According to optB88-vdW//r2SCAN+rVV10, the reaction MoCl5 → MoCl4* + Cl* at a full inhibitor layer of acetylacetone (enol) (bound by Hacac + OH* → C5H7O2* + H2O; 3.0 per nm²) on hydroxylated m-ZrO₂(-111) with 4.5 bridging OH/nm² (1.33 nm² periodic slab model) (remark: not checked against measurements; an unconfirmed saddle; the adsorbed precursor is ionized, so this holds only at about one per cell) has an activation barrier from the adsorbed state of 1.13 eV.
At the scalar-relativistic ωB97M-V level, a neutral Mo atom interacting with a neutral Hg atom in vacuum (lowest state found, referenced to the free atoms) (remark: not checked against measurements) shows an energy relative to the separated atoms at R = 1.5 Å of 35.49 eV, an energy relative to the separated atoms at R = 1.6 Å of 24.66 eV, an energy relative to the separated atoms at R = 1.8 Å of 11.69 eV, an energy relative to the separated atoms at R = 2 Å of 5.277 eV, an energy relative to the separated atoms at R = 2.2 Å of 2.166 eV and an energy relative to the separated atoms at R = 2.4 Å of 0.719 eV.
According to LAK on r2SCAN geometries, an In atom (neighbours O at 2.07, 2.11, 2.18 and 2.21 Å; nearest metal Zn at 3.12 Å; 1.87 Å from the defect) with the most spin in its sphere at an O vacancy (charge +1; the missing O was bonded to 1 In and 3 Zn; nearest metals In at 1.9 Å, Zn at 2.2 Å, Zn at 2.5 Å, Zn at 2.5 Å and In at 3.3 Å) in amorphous In-Zn oxide (In:Zn = 1:3) (remark: a learned potential made the glass; it may ionize in a larger cell; this form is never the stable one in HSE06) has a s-channel spin population in the atom's projector augmented-wave sphere of 0.108 electrons, a spin-up minus spin-down p occupancy of the atom's PAW sphere of 0.071 electrons and a d-orbital spin population in the atom's PAW sphere of 0.002 electrons.
According to rev-vdW-DF2, cyclo[C(CHCH₂)CHCHCHCHCH]* → cyclo[C(CHCH)CHCHCHCHCH]* + H* on Ru(0001) (remark: this method missed its lab check) has an intrinsic activation energy of the surface step, from the adsorbed reactant of 0.50 eV and a transition-state energy referenced to the vapor-phase reactant of -3.25 eV.
According to r2SCAN-D4//ωB97X-D3(BJ), gaseous MoOS (name: oxosulfidomolybdenum) (remark: not checked against measurements) has a first vertical ionization energy of 8.47 eV, an adiabatic ionization energy (AIE) of 8.34 eV, a vertical electron affinity (VEA) of 2.01 eV, an EA_ad of 2.30 eV and a vertical photodetachment energy of the anion of 2.59 eV.
According to r2SCAN+rVV10, ZrO₂ (polar orthorhombic, No. 29) doped with In and Ta on 12.5% and 12.5% of the cation sites respectively (all stresses relaxed to zero, one SQS model Zr₂₄In₄Ta₄O₆₄, homogeneous (not domain-wall) switching with polar and spacer layers swapped) (remark: not checked against measurements; another path to the same state is lower) has a transition-state energy for polarization switching, relative to the initial polar state of 65.2 meV per formula unit.
According to PBEsol, interstitial Cu at the Σ5 (310)[001] symmetric tilt grain boundary in diamond-cubic Si (charge state +1, one solute atom per 0.94 nm²) (remark: not checked against measurements; no finite-size charge correction) has an E_seg at the most stable segregation site, relative to an interstitial site in bulk Si (negative if bound) of -0.36 eV.
According to HSE06 (partly with r2SCAN force constants) + T-matrix and Boltzmann transport, copper in an interstitial position in c-BN ([defect] = 1×10²⁰ cm⁻³, q = +1, ignoring scattering from mobile carriers) (remark: the same calculation in r2SCAN missed its lab check on dopants that give free carriers; the defect's scattering is probably a little low; from a small supercell, whose images affect the defect strongly) has an average inverse phonon lifetime due to defects at 3 THz of 33 ns⁻¹, an average inverse phonon lifetime due to defects at 4 THz of 1200 ns⁻¹, an average inverse phonon lifetime due to defects at 6 THz of 63 ns⁻¹, an average inverse phonon lifetime due to defects at 8 THz of 56 ns⁻¹, an average inverse phonon lifetime due to defects at 12 THz of 130 ns⁻¹ and an average inverse phonon lifetime due to defects at 16 THz of 180 ns⁻¹.